Calculated properties

## Lu6WS12 (R-3)
MS1 results
calculated band gap E_g: 0.76 eV

## Mo3Sb (No. 223)
PET-OMat-S (machine-learned potential) results
modulus of rigidity (Hill average): 100.6 GPa
E_VRH: 260.2 GPa
C11: 365.6 GPa
C12: 132.6 GPa
C44: 91.17 GPa
Hill-averaged Poisson ratio: 0.294

## BaGa2 (I41/amd)
SCAN results
DOS within ~0.2 eV of E_F: 1.059 states/eV per atom

## YRh2NiB (P4/mmm), -1% uniaxial strain along [100]
PET-MAD-S 1.6 (machine-learned potential) results
average volume per atom: 14.0 Å^3/atom

## Cd3ZnS3Te (R3m)
DFT-r2SCAN results
harmonic average of the effective mass of holes over crystal directions: 0.328 mₑ

## V3Al (No. 123)
MACE-MPA-0 (machine-learned potential) results
average volume per atom: 13.8 Å^3/atom

## In5PAs2Sb2 (R3m)
PET-MAD-S 1.6 (machine-learned potential) results
remark: without LO-TO splitting
maximum zone-center phonon frequency (no LO-TO splitting): 305 cm-1

## PdCd (No. 221), using the PdIn cell parameters
DFT-HSE06 results
calculated band gap E_g: 0.00 eV